Calculated properties

Crystal	Case	Theory	Mean distance from the doped site to its 3 nearest neighbours [Å]	Change in volume per atom [%]
monoclinic silver carbonate	Zr(Ag), 1 in 12	r2SCAN meta-GGA	2.034	4.436